Relaxed structures from a DFT study of a Ga dangling bond (backed by three N) near the interface of SiO2 on the polar faces of GaN

They can include metastable forms and reference structures, such as a clean host or a free molecule. Learned potentials proposed many of the starting structures, and made any amorphous part.

A reaction's end (FGa79H7N75O74Si33), relaxed in r2SCAN:
269
Lattice="11.4786 0 0 -0.4415 11.4701 0 0.483 -0.349 25.1699" pbc="T T T"
N 2.293 8.866 0.437
N 8.449 7.215 0.515
N 4.584 11.127 0.604
N 9.371 4.195 0.702
N 6.239 4.894 0.747
N 3.213 5.748 0.718
N 0.108 6.495 0.715
N 5.401 8.024 0.689
N 1.879 0.476 0.846
N 1 3.482 0.85
N 10.7 9.576 0.828
N 7.712 10.367 0.846
N 10.305 1.201 0.907
N 7.187 1.938 0.898
N 4.099 2.736 0.965
Ga 4.062 9.361 1.218
Ga 3.708 0.896 1.349
Ga 8.004 5.444 1.269
Ga 1.869 7.077 1.264
Ga 10.244 7.748 1.255
Ga 7.189 8.561 1.326
Ga 1.019 10.104 1.319
Ga 6.748 0.126 1.385
Ga 8.967 2.443 1.437
Ga 2.753 4.01 1.436
Ga 11.113 4.753 1.361
Ga 4.988 6.215 1.372
Ga 0.554 1.717 1.5
Ga 5.869 3.198 1.524
Ga 9.445 10.902 1.495
N 1.887 7.056 3.25
N 10.241 7.785 3.246
N 4.08 9.327 3.221
N 6.741 0.129 3.345
N 3.667 0.899 3.331
N 11.137 4.733 3.321
N 8.049 5.504 3.258
N 4.975 6.265 3.314
N 7.18 8.545 3.28
N 1.011 10.08 3.282
N 0.573 1.687 3.421
N 8.942 2.446 3.39
N 5.857 3.199 3.438
N 2.756 3.987 3.37
N 9.408 10.855 3.419
Ga 3.205 5.78 3.948
Ga 0.11 6.531 3.905
Ga 8.496 7.269 3.936
Ga 5.403 8.059 3.921
Ga 2.337 8.824 3.931
Ga 10.732 9.549 3.947
Ga 1.902 0.386 3.966
Ga 10.279 1.178 4.026
Ga 7.181 1.908 4.01
Ga 4.073 2.687 4.002
Ga 0.989 3.483 3.997
Ga 9.365 4.248 3.963
Ga 6.305 5.005 3.979
Ga 7.625 10.324 3.971
Ga 4.533 11.088 3.959
N 1.886 0.384 5.922
N 7.165 1.917 5.947
N 0.989 3.464 5.93
N 9.363 4.246 5.915
N 6.296 5.004 5.927
N 3.219 5.766 5.898
N 0.118 6.525 5.882
N 8.496 7.279 5.9
N 5.416 8.054 5.894
N 2.34 8.831 5.897
N 10.739 9.56 5.902
N 7.627 10.326 5.927
N 4.536 11.093 5.924
N 10.279 1.166 5.974
N 4.068 2.695 5.953
Ga 8.93 2.453 6.54
Ga 11.139 4.732 6.531
Ga 1.897 7.04 6.509
Ga 10.26 7.794 6.536
Ga 9.406 10.821 6.548
Ga 6.746 0.13 6.57
Ga 3.642 0.894 6.559
Ga 0.587 1.675 6.571
Ga 5.849 3.217 6.556
Ga 2.742 3.994 6.556
Ga 8.045 5.51 6.591
Ga 4.977 6.275 6.567
Ga 7.179 8.549 6.568
Ga 4.104 9.314 6.57
Ga 1.005 10.084 6.576
N 1.922 7.04 8.446
N 6.756 0.133 8.527
N 3.634 0.895 8.512
N 0.602 1.666 8.531
N 8.914 2.447 8.468
N 5.837 3.222 8.503
N 2.712 4.002 8.5
N 11.134 4.709 8.477
N 4.987 6.27 8.532
N 10.252 7.796 8.491
N 7.19 8.554 8.533
N 4.12 9.314 8.545
N 9.43 10.807 8.499
N 8.027 5.503 8.555
N 1.007 10.091 8.558
Ga 10.263 1.169 9.022
Ga 0.141 6.515 8.993
Ga 7.157 1.943 9.135
Ga 4.045 2.719 9.07
Ga 9.365 4.214 9.131
Ga 2.332 8.803 9.133
Ga 4.539 11.129 9.132
Ga 1.901 0.394 9.241
Ga 0.97 3.457 9.196
Ga 6.258 4.977 9.237
Ga 3.221 5.757 9.167
Ga 8.5 7.279 9.197
Ga 5.454 8.027 9.205
Ga 10.739 9.538 9.216
Ga 7.668 10.337 9.169
N 10.23 1.179 10.899
N 0.2 6.517 10.864
N 3.981 2.75 10.953
N 7.117 1.949 11.084
N 9.349 4.198 11.069
N 3.238 5.749 11.103
N 2.369 8.803 11.098
N 7.736 10.362 11.115
N 4.527 11.146 11.115
N 0.895 3.431 11.225
N 6.206 4.946 11.245
N 8.493 7.261 11.171
N 5.48 8.052 11.219
N 1.923 0.399 11.302
N 10.785 9.478 11.263
Ga 4.13 9.34 11.499
Ga 11.093 4.837 11.62
Ga 1.897 6.998 11.622
Ga 6.795 0.153 11.707
Ga 0.426 1.568 11.723
Ga 8.914 2.409 11.669
Ga 5.712 3.111 11.733
Ga 10.325 7.591 11.69
Ga 9.53 10.903 11.687
Ga 3.745 1.043 11.762
Ga 2.716 3.986 11.812
Ga 8.005 5.439 11.764
Ga 7.266 8.613 11.887
Ga 1.084 10.033 11.949
Ga 4.928 6.27 11.965
O 10.55 6.053 13.034
O 10.96 0.324 13.192
O 4.879 2.018 13.213
H 2.769 3.896 13.33
O 8.923 1.974 13.429
F 1.616 6.769 13.36
O 6.2 11.27 13.441
O 8.131 5.261 13.556
O 7.439 8.924 13.678
O 1.504 9.722 13.674
O 4.885 6.457 13.775
Si 9.55 5.562 14.233
Si 9.82 0.926 14.261
Si 7.084 10.335 14.406
Si 4.957 2.382 14.827
O 8.501 11.114 14.753
O 6.036 3.614 14.886
O 10.137 4.249 14.936
O 3.217 8.068 14.981
Si 2.409 9.464 14.973
O 3.555 10.632 14.975
Si 4.011 6.665 15.125
H 1.003 6.536 15.184
O 9.548 6.834 15.246
O 3.028 5.374 15.275
O 3.503 2.81 15.376
O 10.578 1.69 15.462
O 1.009 3.468 15.604
O 5.484 1.164 15.739
O 6.112 10.199 15.709
Si 10.922 3.221 15.907
Si 2.515 3.988 15.919
O 7.349 5.81 16.033
Si 4.758 11.052 15.985
O 0.747 6.418 16.108
Si 6.765 4.279 16.176
H 11.343 6.793 16.165
O 1.535 9.573 16.317
Si 8.464 6.94 16.435
O 4.857 6.782 16.546
O 7.915 3.277 16.698
O 8.155 8.519 16.662
O 10.492 9.837 16.861
O 5.626 4.409 17.326
O 10.378 3.368 17.446
O 2.577 4.103 17.507
Si 0.495 9.605 17.524
Si 9.007 9.637 17.494
O 4.259 10.789 17.5
O 8.105 10.969 17.679
O 9.114 6.47 17.843
Si 5.284 5.913 17.865
Si 8.854 3.197 18.03
O 0.515 8.226 18.386
O 0.897 10.844 18.51
O 6.617 6.4 18.704
O 8.617 1.813 18.814
Si 2.729 4.866 18.903
O 4.053 5.812 18.898
Si 4.891 -0.174 19.027
Si 8.021 0.323 18.99
O 9.348 9.181 19.017
O 6.429 0.305 19.149
O 8.395 4.353 19.08
Si 8.161 5.958 19.059
O 1.454 5.805 19.229
O 3.985 1.15 19.278
Si 1.012 7.307 19.625
O 2.906 3.656 19.945
O 4.051 10.052 20.017
Si 1.194 -0.133 20.054
O 1.643 1.404 20.301
Si 3.124 2.101 20.283
O 2.311 8.028 20.266
O 8.151 11.083 20.339
O 8.636 6.61 20.45
Si 9.428 10.097 20.361
O 10.697 11.088 20.481
O 11.261 7.14 20.694
Si 2.89 9.378 20.944
O 1.686 10.454 21.032
Si 9.787 7.364 21.307
O 9.477 8.947 21.483
O 3.964 2.198 21.662
O 5.35 0.042 22.329
O 3.254 8.958 22.481
Si 4.83 1.48 22.8
O 9.663 6.753 22.832
O 5.736 8.963 23.406
O 4.915 4.473 23.508
O 11.061 4.589 23.543
O 1.124 7.653 23.505
O 6.044 2.24 23.574
O 9.769 2.231 23.62
O 8.359 4.42 23.633
O 2.321 5.046 23.561
O 1.114 1.201 23.731
O 6.971 6.565 23.656
O 7.784 -0.242 23.805
O 4.272 6.915 23.799
O 8.319 8.639 23.834
Si 2.285 8.714 23.777
Ga 5.596 10.703 23.776
O 9.909 10.656 23.826
O 3.694 1.036 23.943
Ga 0.756 5.905 23.92
Si 8.526 7.053 23.943
O 1.623 10.207 23.872
Si 9.787 3.771 24.046
Ga 6.599 4.007 23.965
Ga 10.85 0.898 24.101
Si 3.771 5.388 24.088
Si 5.732 7.563 24.086
Si 8.441 10.174 24.243
Si 2.304 0.286 24.254
H 7.642 1.557 25.041
H 1.492 3.08 24.996
H 11.128 9.348 24.981
H 4.662 2.41 25.12

A reaction's end (FGa79H7N75O74Si33), relaxed in r2SCAN:
269
Lattice="11.4786 0 0 -0.4415 11.4701 0 0.483 -0.349 25.1699" pbc="T T T"
N 2.313 8.876 0.424
N 8.47 7.23 0.511
N 4.61 11.147 0.596
N 9.396 4.21 0.691
N 6.264 4.91 0.734
N 3.237 5.762 0.71
N 0.129 6.507 0.715
N 5.424 8.045 0.679
N 1.904 0.491 0.839
N 1.026 3.498 0.841
N 10.724 9.594 0.818
N 7.737 10.39 0.839
N 10.331 1.216 0.896
N 7.216 1.955 0.886
N 4.131 2.753 0.957
Ga 4.085 9.38 1.21
Ga 3.735 0.914 1.346
Ga 8.03 5.458 1.266
Ga 1.894 7.091 1.258
Ga 10.268 7.766 1.253
Ga 7.212 8.583 1.323
Ga 1.044 10.119 1.313
Ga 6.774 0.146 1.384
Ga 8.995 2.46 1.433
Ga 2.781 4.024 1.431
Ga 11.137 4.766 1.361
Ga 5.015 6.233 1.363
Ga 0.579 1.733 1.494
Ga 5.901 3.216 1.518
Ga 9.471 10.92 1.492
N 1.92 7.078 3.237
N 10.272 7.808 3.24
N 4.114 9.349 3.208
N 6.779 0.153 3.342
N 3.702 0.92 3.322
N 11.168 4.752 3.317
N 8.085 5.522 3.251
N 5.014 6.286 3.302
N 7.215 8.569 3.273
N 1.043 10.102 3.273
N 0.605 1.709 3.411
N 8.979 2.466 3.382
N 5.899 3.219 3.429
N 2.791 4.008 3.362
N 9.442 10.879 3.412
Ga 3.242 5.804 3.935
Ga 0.143 6.554 3.896
Ga 8.529 7.289 3.932
Ga 5.439 8.081 3.911
Ga 2.372 8.847 3.92
Ga 10.764 9.574 3.946
Ga 1.934 0.41 3.959
Ga 10.314 1.201 4.027
Ga 7.222 1.931 4.013
Ga 4.114 2.709 3.99
Ga 1.024 3.503 3.993
Ga 9.398 4.265 3.967
Ga 6.343 5.026 3.975
Ga 7.663 10.347 3.973
Ga 4.57 11.11 3.952
N 1.925 0.414 5.91
N 7.221 1.945 5.949
N 4.122 2.721 5.935
N 1.032 3.491 5.923
N 9.402 4.263 5.918
N 6.343 5.028 5.921
N 3.266 5.799 5.878
N 0.158 6.555 5.866
N 8.534 7.299 5.894
N 5.462 8.081 5.88
N 2.383 8.858 5.879
N 10.774 9.592 5.898
N 7.676 10.352 5.927
N 4.582 11.118 5.912
N 10.323 1.194 5.97
Ga 3.686 0.923 6.539
Ga 2.796 4.024 6.526
Ga 11.179 4.764 6.52
Ga 1.939 7.069 6.492
Ga 10.298 7.823 6.525
Ga 6.793 0.157 6.565
Ga 0.626 1.702 6.577
Ga 8.986 2.47 6.57
Ga 5.902 3.242 6.555
Ga 8.091 5.531 6.597
Ga 5.026 6.303 6.554
Ga 7.223 8.575 6.566
Ga 4.148 9.338 6.557
Ga 1.049 10.112 6.562
Ga 9.45 10.861 6.565
N 1.966 7.073 8.425
N 6.81 0.164 8.516
N 3.686 0.93 8.481
N 0.655 1.708 8.534
N 8.987 2.459 8.508
N 5.904 3.248 8.503
N 2.788 4.043 8.455
N 11.176 4.754 8.458
N 5.05 6.303 8.513
N 10.289 7.832 8.474
N 7.238 8.582 8.53
N 4.171 9.338 8.527
N 1.057 10.119 8.531
N 9.477 10.861 8.518
N 8.083 5.522 8.566
Ga 4.101 2.751 9.046
Ga 0.184 6.558 8.979
Ga 10.344 1.2 9.117
Ga 7.217 1.962 9.149
Ga 1.046 3.525 9.145
Ga 3.279 5.798 9.133
Ga 2.38 8.833 9.12
Ga 4.587 11.16 9.099
Ga 1.957 0.419 9.217
Ga 9.427 4.234 9.154
Ga 6.308 5.008 9.239
Ga 8.545 7.306 9.194
Ga 5.502 8.055 9.203
Ga 10.785 9.576 9.195
Ga 7.713 10.367 9.174
N 4.043 2.784 10.928
N 0.231 6.581 10.851
N 10.379 1.211 11.03
N 3.307 5.812 11.047
N 7.188 1.961 11.105
N 1.013 3.564 11.114
N 9.423 4.208 11.103
N 2.421 8.842 11.081
N 7.769 10.386 11.112
N 4.573 11.184 11.057
N 1.988 0.42 11.25
N 8.533 7.283 11.18
N 5.522 8.078 11.229
N 10.826 9.512 11.196
N 6.257 4.979 11.261
Ga 4.183 9.388 11.477
Ga 11.178 4.896 11.603
Ga 1.948 7.034 11.633
Ga 10.362 7.659 11.638
Ga 6.825 0.161 11.715
Ga 3.788 1.066 11.712
Ga 0.626 1.746 11.688
Ga 8.994 2.406 11.732
Ga 5.768 3.131 11.704
Ga 9.557 10.893 11.736
Ga 2.797 4.071 11.777
Ga 8.065 5.454 11.77
Ga 7.301 8.643 11.895
Ga 1.107 10.065 11.893
Ga 4.951 6.303 11.968
O 10.62 6.069 13.07
O 4.893 1.987 13.185
H 2.949 3.96 13.291
O 1.817 6.464 13.331
O 6.027 11.081 13.382
O 10.118 11.28 13.433
O 8.845 1.868 13.465
F 0.971 1.972 13.496
O 8.197 5.235 13.568
O 1.395 9.565 13.616
O 7.442 8.889 13.707
O 4.76 6.411 13.801
H 1.045 6.778 13.806
Si 9.609 5.553 14.243
Si 9.599 0.737 14.344
Si 6.902 10.236 14.445
H 1.061 2.693 14.646
Si 4.975 2.322 14.786
O 6.055 3.549 14.86
O 10.209 4.215 14.948
Si 2.266 9.443 14.953
O 3.354 10.662 14.962
O 8.102 11.179 15.032
Si 3.891 6.656 15.139
O 3.102 8.065 15.096
O 9.605 6.756 15.325
O 3.524 2.795 15.373
O 10.437 1.567 15.497
O 0.99 3.233 15.545
O 2.876 5.383 15.47
O 5.439 1.082 15.701
O 5.843 10.004 15.668
Si 10.757 3.075 15.926
Si 2.54 3.91 15.968
O 7.325 5.777 16.022
Si 4.595 10.992 15.961
Si 6.746 4.251 16.15
O 1.348 9.575 16.265
Si 8.459 6.885 16.448
O 4.799 6.744 16.536
O 7.899 3.262 16.703
O 8.089 8.452 16.654
O 10.345 9.89 16.884
O 5.565 4.354 17.264
O 10.332 3.291 17.477
O 2.344 3.931 17.542
Si 0.353 9.605 17.504
Si 8.87 9.609 17.499
O 4.112 10.793 17.489
O 7.898 10.881 17.716
Si 5.207 5.846 17.833
O 9.034 6.416 17.886
Si 8.783 3.142 18.067
O 0.414 8.178 18.297
O 0.797 10.806 18.52
O 6.517 6.304 18.723
O 8.527 1.747 18.814
O 3.939 5.683 18.816
Si 2.593 4.786 18.899
Si 4.753 -0.166 19.011
Si 7.877 0.276 19.015
O 9.238 9.149 19.017
O 8.335 4.296 19.116
O 1.34 5.779 19.133
Si 8.07 5.904 19.087
O 6.286 0.317 19.168
O 3.852 1.167 19.239
Si 0.912 7.285 19.559
O 2.74 3.624 19.99
O 3.906 10.067 19.999
Si 1.079 -0.186 20.072
O 2.229 7.981 20.187
Si 3.024 2.069 20.312
O 1.564 1.332 20.366
Si 9.31 10.071 20.358
O 8.014 11.034 20.359
O 8.542 6.569 20.473
O 10.563 11.086 20.456
O 11.173 7.124 20.636
Si 2.778 9.326 20.912
O 1.522 10.34 21.034
Si 9.715 7.34 21.294
O 9.399 8.921 21.473
O 3.94 2.18 21.636
O 5.338 0.044 22.325
O 3.21 8.895 22.42
Si 4.833 1.492 22.783
O 9.648 6.751 22.823
O 5.72 8.98 23.392
O 6.06 2.258 23.525
O 4.926 4.484 23.497
O 11.074 4.607 23.525
O 1.103 7.675 23.518
O 9.796 2.243 23.605
O 8.374 4.422 23.621
O 2.336 5.071 23.552
O 1.133 1.202 23.716
O 6.978 6.579 23.65
O 7.802 -0.233 23.785
O 4.286 6.928 23.794
Si 2.292 8.712 23.767
O 8.319 8.651 23.839
Ga 5.612 10.722 23.771
O 9.925 10.665 23.808
O 3.708 1.078 23.943
Ga 0.767 5.917 23.926
Si 8.53 7.065 23.948
O 1.687 10.228 23.852
Si 9.805 3.783 24.037
Ga 6.613 4.019 23.954
Ga 10.87 0.906 24.095
Si 3.787 5.401 24.084
Si 5.743 7.582 24.08
Si 8.459 10.188 24.238
Si 2.331 0.305 24.252
H 7.675 1.572 25.029
H 1.518 3.098 24.987
H 11.15 9.362 24.971
H 4.687 2.426 25.112

A reaction's end (FGa79H7N75O74Si33), relaxed in r2SCAN:
269
Lattice="11.4786 0 0 -0.4415 11.4701 0 0.483 -0.349 25.1699" pbc="T T T"
N 2.317 8.858 0.419
N 8.473 7.212 0.508
N 4.613 11.126 0.586
N 9.4 4.193 0.687
N 6.268 4.894 0.729
N 3.241 5.746 0.703
N 0.133 6.489 0.706
N 5.427 8.027 0.67
N 1.906 0.471 0.838
N 1.03 3.48 0.836
N 10.726 9.573 0.814
N 7.739 10.37 0.837
N 10.334 1.198 0.891
N 7.217 1.937 0.879
N 4.132 2.736 0.952
Ga 1.897 7.074 1.248
Ga 10.27 7.745 1.244
Ga 4.088 9.361 1.2
Ga 3.739 0.894 1.329
Ga 8.034 5.441 1.258
Ga 7.215 8.562 1.315
Ga 1.046 10.098 1.304
Ga 6.776 0.127 1.37
Ga 8.997 2.441 1.421
Ga 2.784 4.008 1.422
Ga 11.141 4.748 1.351
Ga 5.018 6.216 1.353
Ga 0.582 1.715 1.486
Ga 5.903 3.199 1.508
Ga 9.475 10.9 1.482
N 8.087 5.505 3.245
N 1.922 7.057 3.232
N 10.274 7.785 3.234
N 4.115 9.326 3.202
N 6.78 0.132 3.33
N 3.705 0.899 3.311
N 11.171 4.732 3.309
N 5.014 6.266 3.295
N 7.216 8.546 3.268
N 1.045 10.077 3.267
N 0.607 1.688 3.406
N 8.98 2.447 3.372
N 5.901 3.201 3.422
N 2.793 3.989 3.356
N 9.444 10.856 3.405
Ga 1.938 0.385 3.941
Ga 3.243 5.785 3.928
Ga 0.145 6.534 3.889
Ga 8.532 7.269 3.929
Ga 5.44 8.06 3.905
Ga 2.374 8.823 3.914
Ga 10.765 9.549 3.935
Ga 4.573 11.087 3.938
Ga 10.312 1.179 4.013
Ga 7.223 1.909 3.997
Ga 4.116 2.688 3.975
Ga 1.025 3.484 3.982
Ga 9.399 4.247 3.953
Ga 6.345 5.009 3.965
Ga 7.663 10.325 3.958
N 1.929 0.383 5.895
N 7.221 1.921 5.935
N 4.124 2.696 5.924
N 1.032 3.469 5.917
N 9.403 4.247 5.903
N 6.345 5.012 5.913
N 3.265 5.779 5.877
N 0.159 6.532 5.861
N 8.538 7.279 5.895
N 5.462 8.058 5.877
N 2.383 8.831 5.88
N 10.775 9.562 5.89
N 7.671 10.328 5.914
N 4.586 11.092 5.901
N 10.316 1.169 5.959
Ga 3.691 0.893 6.516
Ga 0.626 1.67 6.54
Ga 8.982 2.46 6.547
Ga 5.907 3.224 6.532
Ga 2.8 4.001 6.511
Ga 11.176 4.745 6.51
Ga 1.934 7.043 6.498
Ga 10.303 7.796 6.534
Ga 9.447 10.827 6.543
Ga 6.795 0.135 6.556
Ga 8.094 5.51 6.596
Ga 5.027 6.282 6.552
Ga 7.222 8.554 6.56
Ga 4.15 9.315 6.553
Ga 1.045 10.083 6.551
N 2.797 4.015 8.446
N 11.178 4.727 8.447
N 1.956 7.046 8.439
N 6.811 0.144 8.512
N 3.694 0.895 8.464
N 0.648 1.658 8.499
N 8.98 2.459 8.485
N 5.911 3.235 8.477
N 5.046 6.28 8.519
N 10.297 7.799 8.488
N 7.231 8.565 8.524
N 4.17 9.316 8.529
N 1.049 10.089 8.529
N 9.472 10.817 8.495
N 8.087 5.5 8.567
Ga 10.31 1.166 9.036
Ga 4.122 2.716 9.003
Ga 0.175 6.516 9.021
Ga 7.216 1.95 9.131
Ga 1.04 3.48 9.08
Ga 3.276 5.777 9.128
Ga 2.379 8.813 9.11
Ga 4.595 11.134 9.105
Ga 1.968 0.385 9.173
Ga 9.438 4.225 9.173
Ga 6.313 4.987 9.241
Ga 8.54 7.29 9.199
Ga 5.502 8.033 9.208
Ga 10.777 9.544 9.214
Ga 7.713 10.344 9.174
N 10.318 1.181 10.942
N 4.097 2.73 10.881
N 0.228 6.519 10.9
N 1.025 3.457 11.032
N 7.189 1.957 11.078
N 9.447 4.211 11.131
N 3.288 5.781 11.073
N 2.413 8.831 11.073
N 7.776 10.378 11.117
N 4.582 11.159 11.077
N 8.508 7.288 11.156
N 5.511 8.059 11.238
N 10.817 9.49 11.225
N 1.997 0.401 11.259
N 6.255 4.964 11.259
Ga 0.578 1.66 11.453
Ga 4.173 9.364 11.489
Ga 2.83 3.975 11.624
Ga 1.937 7.032 11.581
Ga 6.846 0.164 11.71
Ga 3.816 1.049 11.729
Ga 8.984 2.415 11.705
Ga 5.791 3.12 11.723
Ga 11.209 4.837 11.718
Ga 10.339 7.622 11.714
Ga 8.07 5.466 11.788
Ga 9.563 10.894 11.752
Ga 7.298 8.637 11.903
Ga 1.098 10.042 11.912
Ga 4.96 6.283 11.991
O 10.407 6.268 13.074
O 4.879 2.057 13.199
H 2.928 3.809 13.167
O 10.728 0.061 13.346
F 1.633 6.942 13.349
O 8.848 1.929 13.437
H 1.539 4.138 13.419
O 0.679 4.617 13.432
O 6.107 11.238 13.42
O 8.08 5.311 13.591
O 1.461 9.724 13.637
H 0.918 5.531 13.731
O 7.426 8.968 13.702
O 4.699 6.415 13.804
Si 9.694 0.873 14.326
Si 9.482 5.679 14.289
Si 6.974 10.347 14.447
Si 4.894 2.42 14.816
O 5.961 3.654 14.929
Si 2.307 9.496 14.974
O 3.419 10.691 14.988
O 8.27 11.208 14.963
O 10.053 4.368 15.053
O 3.137 8.111 15.083
Si 3.856 6.667 15.169
O 3.413 2.879 15.304
O 2.756 5.443 15.348
O 9.487 6.909 15.338
O 10.502 1.737 15.441
O 5.378 1.191 15.735
O 5.942 10.166 15.698
O 0.91 3.505 15.849
Si 10.793 3.249 15.965
Si 2.445 3.987 16.004
Si 4.636 11.079 15.988
O 7.295 5.815 16.097
Si 6.701 4.288 16.23
O 1.379 9.617 16.281
Si 8.405 6.956 16.516
O 4.718 6.715 16.586
O 7.818 3.249 16.747
O 8.028 8.521 16.75
O 10.357 9.887 16.884
O 5.574 4.403 17.394
O 10.254 3.34 17.511
Si 0.366 9.618 17.509
Si 8.886 9.66 17.538
O 4.156 10.834 17.509
O 2.694 4.064 17.571
O 7.964 10.97 17.752
Si 5.207 5.901 17.922
O 9.044 6.476 17.922
Si 8.735 3.184 18.095
O 0.436 8.183 18.287
O 0.791 10.81 18.546
O 6.535 6.427 18.742
O 8.502 1.813 18.901
Si 4.781 -0.142 19.037
Si 2.693 4.854 18.964
O 4.013 5.8 19.004
Si 7.905 0.323 19.067
O 8.272 4.354 19.129
O 1.39 5.802 19.134
Si 8.068 5.963 19.113
O 9.282 9.205 19.051
O 6.314 0.321 19.215
O 3.88 1.19 19.27
Si 0.928 7.298 19.554
O 2.764 3.663 20.035
O 3.926 10.078 20.006
Si 1.098 -0.152 20.089
O 2.221 8.021 20.202
Si 3.04 2.102 20.324
O 1.576 1.373 20.358
Si 9.344 10.109 20.4
O 8.043 11.064 20.404
O 8.546 6.611 20.507
O 10.593 11.127 20.514
O 11.187 7.128 20.63
Si 2.792 9.355 20.92
O 1.563 10.399 21.057
Si 9.741 7.362 21.305
O 9.444 8.945 21.503
O 3.939 2.188 21.666
O 5.356 0.041 22.314
O 3.222 8.912 22.43
Si 4.839 1.479 22.788
O 9.679 6.755 22.834
O 5.73 8.962 23.381
O 6.06 2.242 23.547
O 4.935 4.474 23.49
O 11.082 4.582 23.522
O 2.341 5.05 23.549
O 1.116 7.652 23.506
O 9.793 2.224 23.608
O 8.382 4.412 23.618
O 6.986 6.56 23.644
O 1.14 1.191 23.717
O 7.805 -0.247 23.789
O 4.29 6.915 23.786
O 8.316 8.633 23.841
Si 2.294 8.698 23.762
O 9.929 10.646 23.814
Ga 5.617 10.703 23.754
O 3.719 1.034 23.946
Ga 6.62 4.007 23.946
Ga 0.771 5.899 23.912
Si 8.54 7.048 23.942
O 1.661 10.203 23.865
Si 9.809 3.765 24.031
Ga 10.874 0.889 24.085
Si 3.792 5.387 24.074
Si 5.75 7.564 24.068
Si 2.33 0.281 24.248
Si 8.461 10.17 24.236
H 7.673 1.556 25.022
H 1.521 3.079 24.982
H 11.153 9.341 24.967
H 4.697 2.413 25.107
